Calculated properties

ZnHg<sub>3</sub>Se<sub>2</sub>STe (Pm) / r²SCAN+D4 (remark: doubtful: it includes the strain energy of another functional's geometry) / energy of mixing ΔE<sub>mix</sub> (reference states: Hg<sub>4</sub>Se<sub>2</sub>STe and Zn<sub>4</sub>Se<sub>2</sub>STe, both in space group Pm): 7.512 meV atom⁻¹